PBEsol ΔSCF on r²SCAN+rVV10 geometries run on bare Cu(111), O atom (bonded to S, and to Cu of the surface) of intact adsorbed MeSO3H, coverage 1.14 per nm² (remark: not checked against measurements) finished: core-level O 1s binding-energy shift (relative to O bonded to S in gaseous MeSO3H, after adding the adsorbate-free surface's work function) = -1.40 eV
HISS run on O-deficient site (V_O) with 2 F added, close to the a-Al₂O₃/a-In₃GaZn₂O₈ interface, 0.6 Å into the amorphous In3GaZn2O8 from interface 2 (remark: one site in one model; a lower structure may be missing; not checked against measurements) finished: energy required to remove 2 F as free atoms, with EF at the VBM of amorphous In₃GaZn₂O₈ = 4.22 eV, E_bind(2 F) referenced to free atoms, positive for binding, at EF = midgap of a-In₃GaZn₂O₈ = 7.41 eV, energy required to remove 2 F as free atoms, with EF at the CBM of amorphous In₃GaZn₂O₈ = 10.60 eV
r²SCAN+rVV10//rev-vdW-DF2 run on formation of cyclo[C(CC)CHCHCHCHCH]* and H* from cyclo[C(CHC)CHCHCHCHCH]* on the Mo(111) facet (remark: not checked against measurements) finished: ΔE of reaction with adsorbates at infinite separation = -0.23 eV
r²SCAN run on anatase TiO₂, Sn atom occupying a Ti lattice site, in its lowest form at each charge (remark: one charge would lose its carrier to a band; not checked against measurements) finished: (+/0) donor level above the valence band = -0.03 eV, pressure derivative of the (+1/0) level position above the valence-band maximum = -6 meV/GPa, pressure coefficient of EC − ε(+1/0) = 2 meV/GPa
r²SCAN+rVV10 run on bare Ru(0001), surface Ru atom (bonded to 9 Ru, and to Mo of the adsorbate; 0.1 Å above the adsorbate-free surface's top heavy atom) beside the adsorbed product of the step MoF6 → MoF5* + F*, coverage 0.99 per nm² (remark: the product may have lower forms) finished: lower end of the Ru–Ru bond-length range = 2.64 Å, largest bond length d(Ru–Ru) = 2.78 Å, substrate–adsorbate bond distance d(Ru–Mo) = 2.22 Å
CCSD(T)//ωB97X-D3(BJ) run on electron-impact ion-pair formation from gas-phase InCl₂(AsH₃) giving InCl(AsH₃)⁺ and Cl⁻ (remark: not checked against measurements) finished: thermochemical threshold Eth(0 K) = 6.88 eV
one-shot HSE06 on r²SCAN+rVV10 orbitals and geometries run on isolated Al₂O₃(100) slab of 6 cation layers built from the θ phase (C2/m), indexed on a 11.8 × 2.9 × 5.6 Å cell, 2×1 cell, with 1 NH3 taken up on each face per 33 Å² cell (remark: this method missed its lab check; sensitive to the arrangement of H; the k-mesh can miss a band edge) finished: IP (bulk VBM, average of both sides) = 5.20 eV
B2GP-PLYP-D3(BJ)//ωB97X-D3(BJ) run on the gas-phase dissociative ionization e⁻ + PtI3 → PtI2⁺ + I + 2 e⁻ (remark: not checked against measurements; includes a large, rough spin-orbit shift) finished: thermochemical threshold Eth(0 K) = 10.69 eV
LAK on r²SCAN geometries run on amorphous In-Ga-Zn-O (In:Ga:Zn = 1:1:4), O atom (bonded to 2 In, 1 Ga and 1 Zn at 1.82 to 2.57 Å), defect-free, quenched sample 4 (remark: such values missed their lab check; a learned potential made the glass) finished: ¹⁷O QCC (C_Q) = 3.38 MHz
PBE0-D3(BJ)//ωB97X-D3(BJ) run on ionizing collision of an electron with a free SiH₂ClI molecule producing SiH₂Cl + I⁺ + 2e (remark: not checked against measurements) finished: thermochemical threshold Eth(0 K) = 13.50 eV
PBEsol with a finer k-mesh on r²SCAN+rVV10 geometries run on a shorted capacitor of wurtzite AlN (0001) between Pt(111) electrodes, 6 cation planes thick, fcc Pt strained to fit the film, abrupt single-domain model (remark: the same calculation in HSE06 missed its lab check; the film is so thin that its interfaces distort its middle; an electrode reconstructed) finished: φBn at the interface where P points from the electrode into the film = 2.98 eV, electron barrier height for polarization directed toward the interface = 3.01 eV, φBp at the interface where P points from the electrode into the film = 1.24 eV, hole injection barrier at the electrode to which the polarization points = 1.20 eV
PBE0-D3(BJ) run on gaseous Mg(acac)2(C2H4), acac: acetylacetonato finished: dipole moment μ = 0.16 D, ε_HOMO = -6.57 eV, calculated E_gap (HOMO-LUMO) = 5.35 eV, ZPE = 731.5 kJ mol⁻¹, entropy at 298 K and standard pressure = 648 J/(mol K), wavenumber of the strongest IR-active mode in the harmonic approximation = 1653 cm⁻¹
B2GP-PLYP-D3(BJ)//ωB97X-D3(BJ) run on gas-phase dissociation InHMe2 → InMe2 + H (remark: not checked against measurements) finished: ΔE_diss(0 K) = 2.91 eV
RPBE ΔSCF on r²SCAN+rVV10 geometries run on Ir(111)-(2×2) with 0.25 ML of O in fcc sites, Hf atom (bonded to 4 N, and to O and Ir of the surface) of intact adsorbed Hf(NMe2)4, coverage 0.98 per nm² (remark: not checked against measurements; less sure for a transition metal in a compound) finished: core-level Hf 4f7/2 binding-energy shift (relative to Hf bonded to 4 N in gaseous Hf(NMe2)4, after adding the adsorbate-free surface's work function) = 0.61 eV
ωB97X-D3(BJ) run on gaseous SO2(OH), name: hydroxodioxosulfur finished: ZPVE = 0.620 eV, ω_min (harmonic) = 303 cm⁻¹, harmonic wavenumber of the highest-frequency mode = 3795 cm⁻¹
LAK on r²SCAN geometries run on amorphous In-Ga-Zn-O (In:Ga:Zn = 4:1:1), In atom (neighbours O at 2.08, 2.12, 2.22, 2.27 and 2.32 Å; nearest metal In at 2.83 Å; 1.8 Å from the defect) with the most spin in its sphere at an O vacancy (charge +1; the missing O was bonded to 3 In; nearest metals In at 1.8 Å, In at 2.3 Å, In at 2.7 Å, In at 3.8 Å and In at 3.9 Å) (remark: a learned potential made the glass; it may ionize in a larger cell; this form is never the stable one in HSE06) finished: s-projected atomic spin population (PAW sphere) = 0.057 electrons, p spin population ρp inside the atom's PAW sphere = 0.044 electrons, d contribution to the atomic spin moment inside the PAW sphere = 0.004 electrons
RPBE on rescaled r²SCAN geometries run on VSi2 (P6222), free-standing 0.63 nm thick (0001) film, 3 atomic layers, 300 K, current along [10-10] (remark: not checked against measurements) finished: Sharvin conductance per unit width = 2.38 G₀/nm, area-normalized ballistic conductance = 0.288 ×10¹⁵ S/m², area-normalized ballistic conductance relative to bulk = 0.702, fraction of bulk conductivity at the same constant scattering time = 0.983, G↑/(G↑ + G↓) in the ballistic limit (↑ = majority spin) = 33 %
r²SCAN+rVV10 run on substrate-free Hf₀.₅Zr₀.₅O₂ film with a thickness of 8 cation layers, cut parallel to the (010) plane of the polar Pca21 crystal, polar axis c, Hf and Zr in alternate planes, with 2 × (O replaced by 2 F) on each face per 27 Å² cell (remark: not checked against measurements; the k-mesh can miss a band edge) finished: two-surface average ionization energy (IE) = 7.71 eV, EA (average of both surfaces) = 3.29 eV, calculated band-gap energy (counting any surface states) = 4.4 eV
r²SCAN ΔSCF on r²SCAN+rVV10 geometries run on α-cristobalite SiO₂ (101) with silanol number αOH = 4.9 nm⁻² (single silanols), O atom (in a molecule with no bond to the surface; bonded to C; accepting 2 H bonds from O) of intact adsorbed EtCOOH, coverage 0.61 per nm² (remark: not checked against measurements) finished: core-level O 1s binding-energy shift (relative to O bonded to C in gaseous EtCOOH) = -0.06 eV, initial-state part of the O 1s shift (relative to O bonded to C in gaseous EtCOOH) = 0.91 eV, final-state (screening) part of the O 1s shift (relative to O bonded to C in gaseous EtCOOH) = -0.97 eV
HSE06 (partly with r²SCAN force constants) + T-matrix and Boltzmann transport run on monoclinic Ga₂O₃, O vacancy, fourfold O site, neutral, averaged over directions (remark: the same calculation in r2SCAN missed its lab check; a lower structure may have been missed; this charge state may not be the stable one) finished: defect concentration at which κ_latt(300 K) is 10% below its defect-free value = 5.3e+19 per cm³
r²SCAN run on wurtzite GaN co-doped with Zn (4.17% of cation sites) and Ta (2.08% of cation sites), stress-free, one quasi-random Ga45Zn2TaN48 cell, lowest unconstrained path found for polarization reversal in 48 formula units (remark: not checked against measurements) finished: energy barrier for polarization reversal = 110.2 meV per formula unit
ωB97M-V/SMD//B3LYP-D4 run on Si(SiH₃)(SnH₃)(OH)-H dissolved in H2O, before any attack on the bond shown by the dash finished: bond order (Wiberg) of the Si–H linkage to the departing fragment = 0.93, central Si atomic charge (IAO) = 0.63 e, net atomic charge of the leaving H from IAO population analysis = -0.14 e, ε_HOMO = -8.923 eV, LUMO energy level (E_LUMO, potentially a diffuse state) = 0.758 eV
rev-vdW-DF2 run on Br2 adsorbed on bare CoSi2(111), ending in a Si-Co-Si trilayer, coverage 0.91 per nm², reacted: split into 2 × Br (on Co and Si), 1 Br-Br bond opened (remark: not checked against measurements) finished: reactive chemisorption energy, gas-phase reference (negative = exothermic) = -3.33 eV
ωB97M-V//PBE0-D3(BJ) run on gaseous TiH2 finished: spin multiplicity of the ground state = 3
r²SCAN+rVV10 run on free-standing ZrO₂ slab (parent phase: tetragonal P42/nmc, orientation: (100), cation layers: 8), indexed on a 3.6 × 3.6 × 5.2 Å cell, with 1 HF taken up on each face per 37 Å² cell (remark: not checked against measurements) finished: average cation–F bond length for surface F coordinated to 1 cation = 1.93 Å, mean q_Bader of surface F bound to 1 cation = -0.72 e, mean cation–O bond length for 3-coordinate O at the surface = 2.11 Å, avg. Bader charge of surface O (CN = 3) = -1.31 e, mean surface M–(μ_2-OH) distance = 2.25 Å, ⟨q_Bader⟩ of μ_2-OH at the surface = -0.71 e
ωB97X-D3(BJ) run on transition state of the gas-phase reaction Mo(N(CH3)2)4 + SiH3NHSiH3 → Mo(N(SiH3)2)(N(CH3)2)3 + HN(CH3)2, singlet path; second reactant: a molecular model of an imide bridge; surface modeled: silicon nitride finished: r_H–N (forming bond) = 1.33 Å, Mayer bond index for the forming H-N bond = 0.39
a collision-limit estimate on ωB97M(2)//PBE0-D3(BJ) run on gas-phase reaction Ti(NMe2)3(SH) → Ti(NMe2)3 + SH (remark: not checked against measurements) finished: upper bound on log10(k∞/s⁻¹) at 200 °C = -23.3, upper bound on log10(k∞/s⁻¹) at 300 °C = -16.2, upper bound on log10(k∞/s⁻¹) at 400 °C = -11.3
transition-state theory on r²SCAN+rVV10 run on otherwise hydrogen-covered silicon (110) surface, reaction SiHCl3(g) → SiCl3* + H* (dissociative adsorption) at two bonded surface atoms (bare Si and bare Si), 1.25 nm² cell (remark: this method missed its lab check on barriers) finished: lg(k/s⁻¹), adsorbed state → TS, at 800 °C = 9.2, lg(k/s⁻¹), adsorbed state → TS, at 1000 °C = 9.6
r²SCAN+rVV10//rev-vdW-DF2 run on W(CH3C(CH2)(CH3)N) adsorbed on W(110) (remark: the same calculation in rev-vdW-DF2 missed its lab check) finished: formation energy referenced to solid W and gas-phase CH₄, NH₃ and H₂ = 2.83 eV
LAK on r²SCAN geometries run on InGaZnO₄ in the amorphous state, O atom (bonded to 1 In, 1 Ga and 1 Zn; 3.04 Å from the defect) at an O vacancy (charge 0; the missing O was bonded to 1 In, 1 Ga and 1 Zn; nearest metals Ga at 1.8 Å, In at 2.1 Å, Zn at 2.4 Å, Ga at 2.8 Å and Ga at 3.2 Å) (remark: such values missed their lab check; a learned potential made the glass; it may ionize in a larger cell) finished: ¹⁷O QCC (C_Q) = 5.39 MHz
HSE06 run on O vacancy decorated with 2 F near the interface of amorphous SiO₂ on amorphous InGaZnO₄ (model no. 2), 0.4 Å into the amorphous SiO2 from interface 1 (remark: one site in one model; includes a wider rearrangement of the stack; not checked against measurements) finished: binding energy relative to 2 separated F interstitials 5.4 Å deep in amorphous SiO₂ (positive for binding), with the Fermi level at the a-InGaZnO₄ VBM = 3.65 eV, E_bind (>0 if bound) with respect to 2 separate F_i at 5.4 Å inside a-SiO₂, EF at the a-InGaZnO₄ mid-gap = 6.28 eV, binding energy, positive = bound, referenced to 2 separate F interstitial atoms 5.4 Å into the amorphous SiO₂, at EF = EC(a-InGaZnO₄) = 5.43 eV
r²SCAN+rVV10//rev-vdW-DF2 run on the reaction N2* → 2 N* on Mo/N-terminated β-Mo2N(001) (remark: not checked against measurements) finished: ΔE of reaction with adsorbates at infinite separation = -1.11 eV